First-principles data

formula; space group; case; functional; result
In2GaAs3; -; (11-20) film, ~11 Å slab cut parallel to {110} of the cubic parent structure, with Sb occupying the outermost As sites; PBE; "mean distance to the nearest neighbour 2.583 Å; height between the outermost atoms 9.783 Å; distance from a replaced site to the nearest atom of the rest of the film 2.626 Å"
NbWS2Se2; P3m1; -; PBE+D3(BJ); "lattice constant a 3.285 Å; lattice constant c 12.34 Å"